Calculated properties

Crystal, Case, Method, Remark, Host-band free-carrier density normalised to the dopant density
4H-SiC (P63mc) with In on 0.781% of the C sites (3.8×10²⁰ cm⁻³), "periodic array of neutral dopants, site beside 4 Si (hexagonal), at the undoped r2SCAN lattice, site symmetry 3m, no spin-orbit coupling", LAK on r2SCAN geometries, "not checked against measurements; another form is close in energy, and other methods may prefer it; one dopant per cell can't show mixed charge states", 0.00
AlP (F-43m) with O on 3.12% of the P sites (7.6×10²⁰ cm⁻³), "periodic array of neutral dopants, at the undoped r2SCAN lattice, site symmetry 3m, no spin-orbit coupling", TASK on r2SCAN geometries, not checked against measurements; one dopant per cell can't show mixed charge states, 0.00
R3m phase of InGaZnO4 with lanthanum impurities occupying 6.25% of the indium lattice sites (7.7×10²⁰ per cm³), "non-SOC calculation, crystal with distinct Ga and Zn layers, ordered array of charge-neutral dopants, undoped lattice constants from r2SCAN", TASK on r2SCAN geometries, not checked against measurements, 0.00
GaAs (F-43m) with 6.25% of the Ga atoms replaced by Tl (1.4×10²¹ cm⁻³), "periodic dopants in charge state q = 0, undoped lattice parameters from r2SCAN, w/o SOC", r²SCAN, not checked against measurements, 0.00
"InAlP2:Ge (P-4m2, 12.5% of In sites, [Ge] = 1.4×10²¹ cm⁻³)", "ordered alloy, periodic dopants in charge state q = 0, undoped lattice parameters from r2SCAN, w/o SOC", r²SCAN, not checked against measurements; one dopant per cell can't show mixed charge states, 0.00
"O-substituted AlAs (F-43m, 3.12% O occupancy on the As site, 6.8×10²⁰ cm⁻³)", "ordered neutral dopants, r2SCAN lattice parameters of the pristine host, site symmetry 3m, spin-orbit coupling neglected", r²SCAN, not checked against measurements; one dopant per cell can't show mixed charge states, 0.00
BP (F-43m) with O on 3.12% of the P sites (1.3×10²¹ cm⁻³), "periodic array of neutral dopants, at the undoped r2SCAN lattice, site symmetry 3m, no spin-orbit coupling", TASK on r2SCAN geometries, not checked against measurements; one dopant per cell can't show mixed charge states, 0.00
HfS2 (P-3m1) with P on 1.04% of the S sites (3.1×10²⁰ cm⁻³), "bulk layered material, ordered neutral dopants, lattice constants fixed at pristine r2SCAN+rVV10 values, SOC neglected", LAK on r2SCAN+rVV10 geometries, not checked against measurements; one dopant per cell can't show mixed charge states, 0.00
MgZnO2 (Pmc21) with W on 12.5% of the Zn sites (2.6×10²¹ cm⁻³), "ordered alloy, periodic array of neutral dopants, at the undoped r2SCAN lattice, site symmetry m, no spin-orbit coupling", LAK on r2SCAN geometries, "not checked against measurements; the host is distorted throughout the cell; another form is close in energy, and other methods may prefer it; one dopant per cell can't show mixed charge states", 0.00
InAlP2 (P-4m2) with O on 6.25% of the P sites (1.4×10²¹ cm⁻³), "ordered alloy, periodic array of neutral dopants, at the undoped r2SCAN lattice, no spin-orbit coupling", TASK on r2SCAN geometries, not checked against measurements; one dopant per cell can't show mixed charge states, 0.00
sulfur-doped 2H-MoTe2 (P63/mmc) at a doping level of 5.4×10²⁰ atoms/cm³ (2.08% Te-site substitution), "bulk layered material, ordered neutral dopants, lattice constants fixed at pristine r2SCAN+rVV10 values, SOC neglected", LAK on r2SCAN+rVV10 geometries, not checked against measurements, 0.00
"Zr-doped MgZnO2 (Pmc2₁), 12.5% Zr_Mg, 2.6×10²¹ cm⁻³", "ordered alloy host, neutral periodic dopants, undoped r2SCAN lattice kept, Wyckoff site symmetry m, no SOC", HSE06 on r2SCAN geometries, "not checked against measurements; the host is distorted throughout the cell; another form is close in energy, and other methods may prefer it; one dopant per cell can't show mixed charge states", 0.00
"InAlP2 (P-4m2) with Si replacing 1.56% of the P atoms, i.e. 3.4×10²⁰ Si atoms per cm³", "ordered alloy, periodic dopants in charge state q = 0, undoped lattice parameters from r2SCAN, w/o SOC", LAK on r2SCAN geometries, not checked against measurements; one dopant per cell can't show mixed charge states, 0.00
InAs (F-43m) with Sb on 1.56% of the As sites (2.8×10²⁰ cm⁻³), "periodic array of neutral dopants, at the undoped r2SCAN+rVV10 lattice, no spin-orbit coupling", LAK on r2SCAN geometries, not checked against measurements, 0.00